At the G0W0 with the Bethe-Salpeter equation (from r2SCAN) level, MoO3-II (P21/m) shows an energy of the lowest direct exciton by G0W0 and the Bethe-Salpeter equation of 3.47 eV and a binding energy of the lowest singlet exciton on G0W0's levels of 0.87 eV.
At the G0W0 with the Bethe-Salpeter equation (from r2SCAN) level, MgWO4 (#12) shows an energy of the lowest direct exciton by G0W0 and the Bethe-Salpeter equation of 4.37 eV and a theoretical binding energy of the exciton that the optical gap counts of 1.08 eV.
According to G0W0 with the Bethe-Salpeter equation (from r2SCAN), orthorhombic BaTiO3 has an energy of the lowest direct exciton by G0W0 and the Bethe-Salpeter equation of 4.13 eV and a theoretical binding energy of the exciton that the optical gap counts of 0.35 eV.
At the G0W0 with the Bethe-Salpeter equation (from r2SCAN) level, NiAs2S4 (#14) shows an energy of the lowest direct exciton by G0W0 and the Bethe-Salpeter equation of 1.21 eV and a theoretical binding energy of the exciton that the optical gap counts of 0.21 eV.